First-principles data

DFT-PBEsol predicts that WC (P6̄m2) (WC-type, uniaxial tension along [101̄1], other stress components relaxed) (remark: the same calculation in r2SCAN missed its lab check) has an ideal tensile strength (first maximum of the true stress) of 49.6 GPa.
DFT-PBEsol predicts that Zn diffusing along the Σ11 (113)[11̄0] STGB of fcc Ir (remark: the same calculation in r2SCAN missed its lab check) has a substitutional zinc energy relative to the most stable zinc state there of 0.00 eV and an E(Zn_Ir + V_Ir pair) − E(most stable Zn state there) of 1.46 eV.
r²SCAN+rVV10 predicts that a free-standing (111) slab of polar orthorhombic (Pca21) ZrO₂ with 6 cation layers (polar axis c, with 1 × (OH⁻ added on the positive face and H⁺ added on the negative face), doped with 1 Ge for Zr per 46 Å² cell, dopants in the outermost cation layer at the polarization's positive face) (remark: not checked against measurements; sensitive to the arrangement of H) has a change in vacuum-level discontinuity on dopant incorporation (surface with positive polarization charge minus surface with negative polarization charge) of -0.29 eV.
LAK with a full core hole on r²SCAN geometries predicts that the O atom (of those within 4 Å) whose 1s level changes most at an O vacancy (charge 0) in a-InGaZnO₄ cooled at a rate of 270 × 10¹² K/s (remark: such values missed their lab check; a learned potential made the glass; some sites may ionize in a larger cell; some sites aren't minima in HSE06; some sites include a lasting rearrangement of the glass) has an O K-edge XAS onset shift vs. the same atom without the defect (mean of 32 sites) of -0.34 eV, a minimum signed shift among 32 sites of the O K-edge NEXAFS onset from that of the same atom in the defect-free cell of -1.03 eV, a highest value over 32 sites of the oxygen K-edge X-ray absorption onset shift, referenced to the same atom without the defect of 0.22 eV, a variability (1 SD) of the O K-edge absorption threshold shift across 32 sites of 0.32 eV, an O K-edge XAS onset shift vs. the same atom without the defect (mean of the 3 sites with 2 Ga and 1 Zn nearest neighbors) of -0.19 eV and an average defect-induced shift in the absorption onset of the O K edge, same atom with and without the defect, for the 3 absorbing sites bonded to 2 In, 1 Ga and 1 Zn of -0.53 eV.
DD-PBE0 on HSE06 geometries predicts that the Si–vacancy complex (Si_La–V_O) in A-La₂O₃ (charge 0, spin 1/2, on the O site with 4 La at a mean 2.39 Å, about Cs symmetry, nucleus: Si with 3 O at 1.71 to 1.74 Å, part of the defect, 3.96 Å from the atom with the most spin) (remark: this charge is never the stable one) has a N↑ − N↓ in the atom's Voronoi cell of 0.019 electrons.
r²SCAN on HSE06 geometries gives Hf on Al's site next to interstitial N in wurtzite AlN (P63mc) (charge +1, spin 1/2, about C1 symmetry, nucleus: Al with 4 N at 1.86 to 1.93 Å, 2.35 Å from the atom with the most spin) (remark: the isotropic part lacks core polarization) a ²⁷Al Fermi contact coupling A_iso of 24.8 MHz and a ²⁷Al anisotropic hyperfine constant b (A∥ = a + 2b) of 4.35 MHz.
optB88-vdW//rev-vdW-DF2 predicts that the reaction Ru(Me-amd)2(CO)2* → Ru(Me-amd)2(CO)* + CO* on Ru(10-15) precovered with 5.9 CO per nm² (1.69 nm² cell, Me-amd: N,N'-dimethylacetamidinate) (remark: the same calculation in rev-vdW-DF2 missed its lab check on clean surfaces' barriers; the saddle has no imaginary mode on a rigid slab) has an activation energy (Ea) relative to the adsorbed reactant state of 0.42 eV and a coverage-induced shift of the transition-state energy from its clean-surface value, both relative to the gas phase of 0.54 eV.
DFT (r2SCAN) gives Sb-doped GaAs (F-43m, 6.9×10²⁰ cm⁻³, 3.12% of As sites substituted) (without spin-orbit coupling, periodic arrangement of neutral dopant atoms, undoped bulk r2SCAN cell dimensions) (remark: the same calculation in HSE06 missed its lab check) a calculated Eg(doped) − Eg(undoped), taken between host-like band edges of -0.010 eV.
r²SCAN+rVV10 + harmonic transition-state theory on rescaled r²SCAN geometries and vibrations gives C migration by the interstitial mechanism in HfN (Fm-3m) (at rest C takes a site of N and pushes that atom out) (remark: not checked against measurements; most of the impurity would be trapped at vacancies, so a measured diffusivity would be lower; reaching this path from the most stable site may cost more) a log₁₀ D (D in m²/s) at 100 °C of -40.2, a log₁₀ D (D in m²/s) at 400 °C of -25.4, a log₁₀ D (D in m²/s) at 800 °C of -18.6, an apparent activation energy of the diffusion coefficient at 400 °C of 2.45 eV and a log10 D0 (D0 in m²/s, T = 400 °C) of -7.1.
r²SCAN on HSE06 geometries predicts that an oxygen–yttrium divacancy (V_O–V_Y) in cubic Y₂O₃ (Ia3̄) (charge 0, spin 1/2, on the Y site with 6 O at a mean 2.28 Å, about C1 symmetry, nucleus: O with 3 Y at 2.18 to 2.21 Å, 3.18 Å from the atom with the most spin) (remark: this charge is never the stable one) has a CQ(¹⁷O) of -1.02 MHz and a N↑ − N↓ in the atom's Voronoi cell of 0.047 electrons.
TASK predicts that an N vacancy near the interface of Si₃N₄ on the polar faces of GaN (1.4 Å into the GaN from interface 1 (Ga-face (0001) GaN against Si₃N₄), site bonded to 4 Ga) (remark: one site in one model; a lower state of another sort isn't counted; the same calculation in HSE06 missed its lab check) has a disproportionation energy U_eff for 2 D^q → D^(q+1) + D^(q−1), q = 0 of 0.19 eV.
r²SCAN on HSE06 geometries predicts that a Be substitutional on C in 4H-SiC (4H polytype, charge +3, spin 1/2, on the quasi-cubic site of C, about C1 symmetry, nucleus: Si with 3 C at 1.85 to 1.88 Å, with the most spin) (remark: the isotropic part lacks core polarization) has a ²⁹Si a_iso of -173 MHz and an A_dip(²⁹Si) (A∥ = A_iso + 2A_dip) of -27.5 MHz.